- CaY2O4 (Fd-3m), Na on Y's site: r²SCAN, against HSE06's band edges ionisation energy of the defect's deepest level with respect to the closer band edge 1.72 eV
- Lu7Y8WO20(O2)6 (P1): r²SCAN (remark: the magnetic order is undecided) largest atomic magnetic moment 0.53 Bohr magnetons, magnetisation μ0M 0.02 T, energy by which FM order is favored over the best competing order -1 meV per magnetic atom